First-principles data

cubic RbK₂BiSe₃ (P2₁3, cubic)
functional: r2SCAN
r2SCAN band gap before spin-orbit correction: 2.53 eV

cubic LaAu₄Sn₁₂ (Im3̄, cubic)
functional: r2SCAN
elastic tensor component C11: 118 GPa
elastic tensor component C12: 50.0 GPa
elastic tensor component C44: 24.7 GPa

orthorhombic Ca₂Pd₂ZnGa (Ibam, orthorhombic)
functional: r2SCAN
E_form: -0.63 eV atom⁻¹

Sc7Al (Fm-3m)
functional: r2SCAN
ħω_p: 2.49 eV
root mean square (RMS) electron velocity on the Fermi surface: 2.69 ×10⁵ m/s
ρ_0λ product: 22.0 ×10⁻¹⁶ Ω m²

AgVF6 (P42/mcm)
functional: r2SCAN
average Bader volume per Ag atom: 18.9 Å3
average Bader volume per V atom: 5.8 Å3
average Bader volume per F atom: 13.4 Å3

Cs2EuF6 (P-3m1)
functional: r2SCAN
nearest-neighbour bond length d(Eu–F): 2.13 Å
nearest-neighbour bond length d(Cs–F): 3.06 Å

Ta2VSe2S4 (R3m)
functional: r2SCAN+rVV10
Ta 5d orbital occupancy per atom: 3.8
V 3d orbital occupancy per atom: 3.8
DOS-weighted average of E − E_F over occupied V 3d states: -2.03 eV
Se 4p orbital occupancy per atom: 4.4
DOS-weighted average of E − E_F over occupied Se 4p states: -2.87 eV
S 3p orbital occupancy per atom: 4.4

eta-carbide-type Ti₄Ni₂O
functional: r2SCAN
mean atoms-in-molecules (AIM) charge on Ti: 1.17 e
mean atoms-in-molecules (AIM) charge on Ni: -1.61 e
mean atoms-in-molecules (AIM) charge on O: -1.48 e

trigonal LiCaRhF₆ (P3̄1c, trigonal)
functional: r2SCAN
cell volume per atom: 12.6 Å^3/atom

monoclinic Cu₃(SeO₃)₂Br₂ (C2/m, monoclinic)
functional: r2SCAN+U+rVV10
Cu 3d orbital occupancy per atom: 9.2
band center ε_3d − E_VBM of occupied Cu states: -3.61 eV
Se 4p orbital occupancy per atom: 2.1
band center ε_4p − E_VBM of occupied Se states: -5.44 eV
Br 4p orbital occupancy per atom: 5.5
band center ε_4p − E_VBM of occupied Br states: -1.20 eV

V(OH)Cl (R3m)
functional: r2SCAN+U+rVV10
cell volume per atom: 13.0 Å^3/atom

trigonal SrZrPt₂Ga₂ (P3̄m1, trigonal)
functional: r2SCAN
volume-specific absorption cross-section σ_abs/V of a small sphere in H₂O (400–700 nm): 15 μm²/μm³
volume-specific absorption cross-section σ_abs/V of a small sphere in H₂O (700–1350 nm): 6.8 μm²/μm³

Sr2PdAs3 (Fmmm)
functional: r2SCAN+rVV10
average imaginary part of the interband relative permittivity (800–2500 nm): 11

AgCo(SeO3)2 (Pna21)
functional: r2SCAN+U
electron effective mass along c: 0.96 m0
electron effective mass along the a axis: 1.0 m0
effective mass of electrons along the crystallographic b axis: 1.2 m0

Hf4ZnPN2 (P-6m2)
functional: r2SCAN
D(E_F) with spin-orbit interaction: 0.22 per eV per atom
spin-orbit-corrected cohesive energy E_coh: 6.11 eV atom⁻¹

orthorhombic Ac₂BrF₅ (Immm, orthorhombic)
functional: r2SCAN
E_form: -4.18 eV atom⁻¹

NbHTe2 (R3m)
functional: r2SCAN+SOC
valence-band spin splitting: 17 meV
valence-band spin-splitting strength α_v: 0.60 eV Å
CB spin splitting: 38 meV

Ba2PrWO6 (C2/m)
functional: r2SCAN+U
energy offset ΔE to the next same-spin valence band: 2.42 eV

Y3GeN2 (P63/mmc)
functional: r2SCAN
interband contribution to ε_2 at 0.5 eV: 25
interband contribution to ε_2 at 0.75 eV: 21
interband contribution to ε_2 at 1 eV: 23
interband contribution to ε_2 at 1.25 eV: 21
interband contribution to ε_2 at 1.5 eV: 20
interband contribution to ε_2 at 2 eV: 11

tetragonal RhGa₃ (P4₂/mnm, tetragonal)
functional: r2SCAN
CIELAB lightness L*: 77
CIELAB a*: -3
CIELAB b*: -1
CIELAB chroma C*: 3

Ag2WSe4 (I-42m)
functional: r2SCAN+rVV10
V_zz(Ag): -4.71 ×10²¹ V/m²
asymmetry parameter η of the Ag EFG tensor: 0.13
V_zz(W): -9.61 ×10²¹ V/m²
asymmetry parameter η of the W EFG tensor: 0.00
V_zz(Se): -8.57 ×10²¹ V/m²
asymmetry parameter η of the Se EFG tensor: 0.36

orthorhombic La₆Ge₂Si (Immm, orthorhombic)
functional: r2SCAN
Ge 4p orbital occupancy per atom: 2.8
DOS-weighted average of E − E_F over occupied Ge 4p states: -2.15 eV
Si 3p orbital occupancy per atom: 2.9
DOS-weighted average of E − E_F over occupied Si 3p states: -1.88 eV

monoclinic TlHgInCl₂ (P2₁/m, monoclinic)
functional: r2SCAN+rVV10 shifted to the HSE06 gap
static index of refraction (electronic only): 2.64
high-frequency dielectric constant ε_∞: 6.95
index of refraction at 589 nm: 3.09
optical anisotropy Δn in the long-wavelength limit: 0.227
birefringence at 589 nm: 0.425
direct-transition absorption onset at α = 1 × 10⁴ cm⁻¹: 2.07 eV

tetragonal Mg₂Ru₅GaP₂ (P4/mbm, tetragonal)
functional: r2SCAN
mean atoms-in-molecules (AIM) charge on Mg: 1.64 e
mean atoms-in-molecules (AIM) charge on Ru: -0.57 e
mean atoms-in-molecules (AIM) charge on Ga: 0.28 e
mean atoms-in-molecules (AIM) charge on P: -0.35 e

orthorhombic TaNb₆Rh (Amm2, orthorhombic)
functional: r2SCAN
interband contribution to ε_2 at 0.5 eV: 82
interband contribution to ε_2 at 0.75 eV: 54
interband contribution to ε_2 at 1 eV: 49
interband contribution to ε_2 at 1.25 eV: 45
interband contribution to ε_2 at 1.5 eV: 37
interband contribution to ε_2 at 2 eV: 29

orthorhombic Cu₂NiSiS₄ (Fmm2, orthorhombic)
functional: r2SCAN
nearest-neighbour bond length d(Si–S): 2.15 Å
nearest-neighbour bond length d(Ni–S): 2.26 Å
nearest-neighbour bond length d(Cu–S): 2.27 Å

tetragonal TiMnSb (P4/nmm, tetragonal)
functional: r2SCAN
elastic tensor component C11: 131 GPa
elastic tensor component C12: 76.0 GPa
elastic tensor component C13: 50.3 GPa
elastic tensor component C33: 166 GPa
elastic tensor component C44: 32.8 GPa
elastic tensor component C66: 79.4 GPa

monoclinic Y₂Pd₅Au₅ (C2/m, monoclinic)
functional: r2SCAN
ρ × λ (worst axis): 35.1 ×10⁻¹⁶ Ω m²

tetragonal ReAlSi (P4/nmm, tetragonal)
functional: r2SCAN
average Bader volume per Re atom: 22.7 Å3
average Bader volume per Al atom: 6.8 Å3
average Bader volume per Si atom: 11.0 Å3

orthorhombic ScNiRhCu (Pmmm, orthorhombic)
functional: r2SCAN
rigidity modulus: 70.3 GPa
Young's modulus E: 184 GPa
ν: 0.31
ρ: 8.28 g/cm³
bulk modulus of elasticity: 163 GPa
elastic anisotropy index Aᵁ: 0.63

Sr3ScHf2O9 (P-3m1)
functional: r2SCAN
Sc 3d orbital occupancy per atom: 1.2
DOS-weighted average of E − E_F over occupied Sc 3d states: -2.34 eV
Hf 5d orbital occupancy per atom: 1.8
DOS-weighted average of E − E_F over occupied Hf 5d states: -2.89 eV
O 2p orbital occupancy per atom: 5.0
DOS-weighted average of E − E_F over occupied O 2p states: -1.74 eV

CaZn6Ga2 (P4/mmm)
functional: r2SCAN
interband contribution to ε_2 at 0.5 eV: 28
interband contribution to ε_2 at 0.75 eV: 38
interband contribution to ε_2 at 1 eV: 39
interband contribution to ε_2 at 1.25 eV: 33
interband contribution to ε_2 at 1.5 eV: 32
interband contribution to ε_2 at 2 eV: 29